Calculated properties

* tetragonal KCsS(100) slab (space group P4/nmm, #129), 10.1 Å slab: hybrid DFT (HSE06) calculated minimum direct energy gap 2.519 eV